Within HSE06+SOC, electrons in Ba3Sb2O6 (P-1) is found to have a highest power factor over relaxation time (300 K) of 8.5 ×10¹⁰ W/(m K² s), a highest power factor over relaxation time (600 K) of 9.4 ×10¹⁰ W/(m K² s) and a highest power factor over relaxation time (900 K) of 11 ×10¹⁰ W/(m K² s).
Within r²SCAN, Fe60Ta6B10P24 glass (remark: a learned potential made the glass; the density missed its lab check) is found to have a Young's modulus of 137.845 GPa, a mean coordination by solid-angle shells of 11.180 and a mean bond length by solid-angle shells of 2.501 Å.
Holes in AgC2N3 (P3121) was studied in r2SCAN+SOC, where its Seebeck coefficient at 300 K (doping 1e+18 per cm³) equals 727 μV/K, its Seebeck coefficient at 300 K (doping 1e+19 per cm³) equals 529 μV/K, its Seebeck coefficient at 300 K (doping 1e+20 per cm³) equals 332 μV/K and its Seebeck coefficient at 300 K (doping 1e+21 per cm³) equals 151 μV/K.
The 197Au Mössbauer spectrum of AuSbO4 (Cc) was studied in r²SCAN, where its quadrupole splitting (Au) equals -2.20 mm/s, its field gradient Vzz (Au) equals -20.4 ×10²¹ V/m² and its field gradient's asymmetry (Au) equals 0.31.
Within r2SCAN+U, ZnMn2GaO6 (P1) is found to have a rms displacement at 298 K (Zn, a) of 0.071 Å, a rms displacement at 298 K (Zn, b) of 0.068 Å, a rms displacement at 298 K (Zn, c) of 0.080 Å, a rms displacement at 298 K (Mn, a) of 0.056 Å, a rms displacement at 298 K (Mn, b) of 0.056 Å and a rms displacement at 298 K (Mn, c) of 0.056 Å.
CuGaS2 (110) (I-42d) covered by Si3Ge (112) (P-4m2) [diamond structure (110)] was studied in r2SCAN+rVV10 (remark: not checked against measurements), where its valence offset (film less substrate) equals 0.63 eV and its conduction offset (film less substrate) equals -0.20 eV.
CuAuGa2Te4 (I-4) was studied in r2SCAN+rVV10 and r2SCAN, where its hole polaron mass equals 0.39 m_e.
Within r²SCAN, LaScIrO6 (P-31c) is found to have a net moment of 0.00 μB per atom.
Within r2SCAN+SOC, Y4Co3 (R-3m) is found to have a magnetic anisotropy constant of 0.0055 MJ/m³ and a magnetic anisotropy energy of 0.0018 meV per magnetic atom.
Within r²SCAN, NiPd6Cu5 (Cmmm) is found to have a mean Bader charge (Ni) of 0.42 e, a mean Bader charge (Pd) of -0.28 e and a mean Bader charge (Cu) of 0.25 e.
Within r2SCAN with HSE06 band edges, the Mn(Sb) defect in Sr3Al3Ge2SbO14 (P321) (remark: further charges may be stable) is found to have a transition level below conduction band (-1/-2) of 0.77 eV.
Within HSE, Rb4KCe3Se8 (R-3m) is found to have a sizes of the largest moments within atomic spheres (Ce) of 1.00 μB.